Calculated properties

When Zn4S3Se [Pmm2] is calculated with PET-MAD-S 1.6 (machine-learned potential), the lowest zone-center optical phonon frequency (negative if imaginary) is 70.24 cm-1, the average κ_L at 300 K is 19.42 W/m-K and the mean phonon thermal conductivity κ_ph at 300 K, excluding phonon-isotope scattering is 20.56 W/m-K.

When HgZn5Te6 [P3m1] is calculated with HSE06 hybrid DFT, the calculated smallest valence-to-conduction band gap at the same k-point is 1.353 eV.

We ran BEEF-vdW on NaTlZnS2 [C2/m] (on the lattice of NaTlCdS2) and found that its calculated smallest valence-to-conduction band gap at the same k-point is 1.460 eV.

When Zr3S2Se4 [R3] is calculated with vdW-DF3-opt1, the average volume per atom is 24 Å3/atom.

We ran PET-OMat-S (machine-learned potential) on NbCu3 [P4/nmm] and found that its bulk elastic modulus is 147 GPa.

We ran WC on CrAg5 [Cmmm] (remark: doubtful: it includes the strain energy of another functional's geometry) and found that its formation energy per atom is 0.2 eV atom⁻¹.

We ran HSE06 hybrid DFT on Hf6NiGe2 [P-62m] and found that its average volume per atom is 19 Å3/atom.

We ran r2SCAN meta-GGA on PtPdIn [C2/m] and found that its length of lattice vector a is 8.757 Å, its unit cell dimension b is 4.129 Å, its c lattice constant is 5.670 Å, its density is 13.88 g/cm3, its avg. NN distance r_NN is 2.771 Å and its ∠(a, c) of the conventional cell is 103.7 deg.